At the r²SCAN level, ZrV2N (P4/nmm) shows an electronic density of states near the Fermi level (within about 0.2 eV) of 0.797 states/eV per atom, a C11 of 357.5 GPa, a C12 of 181.3 GPa, a C13 of 127.5 GPa, a C33 of 363.9 GPa and a C44 of -3.31 GPa.

According to GGA-PBEsol, ordered In0.5Ga0.5As0.25Sb0.75 (R-3m) (in the In2Ga2PSb3 lattice) (remark: doubtful) has an electronic density of states near the Fermi level (within about 0.2 eV) of 0.512 states/eV per atom.

At the DFT-LDA level, MnRu2PtNi4 (P4/mmm) (in the MnCo2PtNi4 lattice) shows an electronic density of states near the Fermi level (within about 0.2 eV) of 1.396 states/eV per atom, an electron spin polarization in an energy window around EF of 11.31 % and a maximum spin magnetic moment on a single atom of 1.494 Bohr magnetons.

At the r2SCAN+rVV10 level, RuPd2NiSi4 (Pm) (+0.5% [010] uniaxial strain) shows an electronic density of states near the Fermi level (within about 0.2 eV) of 0.221 states/eV per atom.

At the GGA-PBEsol level, MnCoPd2Ni2 (P2/m) (+0.75% [010] uniaxial strain) shows an electronic density of states near the Fermi level (within about 0.2 eV) of 1.122 states/eV per atom, an electron spin polarization in an energy window around EF of -25.65 %, a maximum spin magnetic moment on a single atom of 3.236 Bohr magnetons, an energy difference ΔE with respect to the unstrained lattice of 0.416 meV/atom and a uniaxial stress (+ tensile, − compressive) of 1.339 GPa.

According to r2SCAN+rVV10, 2H-TaS2 has an electronic density of states near the Fermi level (within about 0.2 eV) of 0.755 states/eV per atom.

At the r2SCAN+SOC level, BaMgZn2 (R3m) (-2% uniaxial strain along [0001]) shows an electronic density of states near the Fermi level (within about 0.2 eV) of 0.690 states/eV per atom, a mean Fermi velocity ⟨vF⟩ of 4.056 10⁵ m/s and a uniaxial stress (+ tensile, − compressive) of -0.940 GPa.

At the HSE level, La3Au2 (R-3c) shows an electronic density of states near the Fermi level (within about 0.2 eV) of 0.981 states/eV per atom and a total-energy difference E − E_I4/mmm of 52.26 meV/atom.

At the HSE06+D3(BJ) level, NbSnS2Se2 (C2/m) ([010]–[001] shear strain: +1.5%) shows an electronic density of states near the Fermi level (within about 0.2 eV) of 0.319 states/eV per atom, an energy difference ΔE with respect to the unstrained lattice of 0.692 meV/atom and a shearing stress of 0.678 GPa.

At the HSE level, Nb8Re (I4/mmm) (P = 12 GPa) shows an electronic density of states near the Fermi level (within about 0.2 eV) of 0.882 states/eV per atom.

At the GGA-PBEsol level, Cu6Ge (R-3m) (P = 4 GPa) shows an electronic density of states near the Fermi level (within about 0.2 eV) of 0.284 states/eV per atom.

At the HSE level, Fe2WCSn (P4/mmm) ((001) biaxial strain, ε = -1%) shows an electronic density of states near the Fermi level (within about 0.2 eV) of 0.319 states/eV per atom, an electron spin polarization in an energy window around EF of -76.97 % and a maximum spin magnetic moment on a single atom of 2.392 Bohr magnetons.

At the r2SCAN+SOC level, CaLaY2Te4 (P2/m) (-0.8% [001] uniaxial strain) shows an electronic density of states near the Fermi level (within about 0.2 eV) of 0.526 states/eV per atom.

According to vdW-DF2, MnCo2PtNi4 (P4/mmm) has an electronic density of states near the Fermi level (within about 0.2 eV) of 1.284 states/eV per atom, an electron spin polarization in an energy window around EF of -41.26 % and a maximum spin magnetic moment on a single atom of 2.881 Bohr magnetons.

At the TASK level, Fe3Ge2 (R-3m) (↑↑↓ spin order) shows an electronic density of states near the Fermi level (within about 0.2 eV) of 0.592 states/eV per atom, an electron spin polarization in an energy window around EF of 1.66 % and a maximum spin magnetic moment on a single atom of 2.569 Bohr magnetons.

At the r²SCAN level, BaSbAs (P21/m) (-1% uniaxial strain along [001]) (remark: doubtful) shows an electronic density of states near the Fermi level (within about 0.2 eV) of 0.292 states/eV per atom.

According to DFT-LDA, 1T-TiSe2 (P-3m1) has an electronic density of states near the Fermi level (within about 0.2 eV) of 0.326 states/eV per atom and a mean Fermi velocity ⟨vF⟩ of 4.137 10⁵ m/s.

At the r2SCAN+rVV10 level, Ge3Si2C (P3m1) (+1.5% shear strain between [11-20] and [0001]) shows an electronic density of states near the Fermi level (within about 0.2 eV) of 0.097 states/eV per atom.

At the DFT-LDA level, Li2RhGa (F-43m) ((001) biaxial strain, ε = +2.4%) shows an electronic density of states near the Fermi level (within about 0.2 eV) of 0.323 states/eV per atom, a mean Fermi velocity ⟨vF⟩ of 7.707 10⁵ m/s and a ⟨σ∥⟩ (tension positive) of 2.622 GPa.

At the GGA-PBEsol level, TiTa2Mo5 (I4/mmm) (+1.6% [110] uniaxial strain) shows an electronic density of states near the Fermi level (within about 0.2 eV) of 0.749 states/eV per atom, an energy difference ΔE with respect to the unstrained lattice of 2.143 meV/atom and a uniaxial stress (+ tensile, − compressive) of 3.108 GPa.

According to GGA-PBEsol, NiAu8 (I4/mmm) (+1% [100] uniaxial strain) has an electronic density of states near the Fermi level (within about 0.2 eV) of 0.401 states/eV per atom, an energy difference ΔE with respect to the unstrained lattice of 0.296 meV/atom and a uniaxial stress (+ tensile, − compressive) of 0.634 GPa.

At the MS-PBEl level, Heusler-type Mn3Si (ε_biax = +1% in the (001) plane, all other strains zero) shows an electronic density of states near the Fermi level (within about 0.2 eV) of 0.461 states/eV per atom, a mean Fermi velocity ⟨vF⟩ of 2.777 10⁵ m/s, an electron spin polarization in an energy window around EF of -92.58 % and a maximum spin magnetic moment on a single atom of 1.386 Bohr magnetons. In experiments on unstrained Mn3Si (DO3, Fm-3m), the ordered moment is 1.7 μB (for Mn, B site, neutron diffraction).

According to GGA-PBEsol, Pd2InBi3 (Amm2) has an electronic density of states near the Fermi level (within about 0.2 eV) of 0.503 states/eV per atom.

According to MS-B86bl, Pb4SO3 (P-43m) has an electronic density of states near the Fermi level (within about 0.2 eV) of 0.182 states/eV per atom.

According to GGA-PBEsol, Ni3Sb4 (C2/m) (P = 7.5 GPa) has an electronic density of states near the Fermi level (within about 0.2 eV) of 0.461 states/eV per atom.

According to r²SCAN, ZrRhAl5 (P4/mmm) has an electronic density of states near the Fermi level (within about 0.2 eV) of 0.294 states/eV per atom.

At the SCAN level, Pb2HgSe3 (Immm) shows an electronic density of states near the Fermi level (within about 0.2 eV) of 0.120 states/eV per atom.

At the GGA-PBEsol level, Sc5AsSe4 (Immm) shows an electronic density of states near the Fermi level (within about 0.2 eV) of 0.514 states/eV per atom.

According to vdW-DF-C09, NbTiMoS6 (P3m1) ((0001) biaxial strain, ε = +2%) (remark: doubtful: the average over energy may be far from the value at the Fermi level itself, and can even change the other way) has an electronic density of states near the Fermi level (within about 0.2 eV) of 0.512 states/eV per atom.

According to AM05, Sr2MnReO6 (Fm-3m) (P = 4 GPa) (remark: doubtful) has an electronic density of states near the Fermi level (within about 0.2 eV) of 0.380 states/eV per atom, an electron spin polarization in an energy window around EF of -17.46 % and a maximum spin magnetic moment on a single atom of 2.704 Bohr magnetons.

According to r²SCAN, La4PTe3 (R-3m) has an electronic density of states near the Fermi level (within about 0.2 eV) of 0.509 states/eV per atom and a total-energy difference E − E_Cmmm of 4.35 meV/atom.

According to HSE12, VNi (Pm-3m) has an electronic density of states near the Fermi level (within about 0.2 eV) of 0.323 states/eV per atom, an electron spin polarization in an energy window around EF of 99.98 % and a maximum spin magnetic moment on a single atom of 1.809 Bohr magnetons.